Q: What does HSE06 on r²SCAN geometries give for an O atom (bonded to 2 In and 1 Ga; 3.09 Å from the defect) at interstitial H (charge +1; as a hydroxyl; nearest metals Ga at 2.7 Å, In at 2.7 Å, In at 2.8 Å, In at 2.9 Å and In at 3.0 Å) in amorphous indium gallium zinc oxide with an atomic ratio of In:Ga:Zn = 4:1:1 (remark: such values missed their lab check; a learned potential made the glass; includes a lasting rearrangement of the glass)?
A: The ¹⁷O quadrupolar coupling constant C_Q is 6.01 MHz.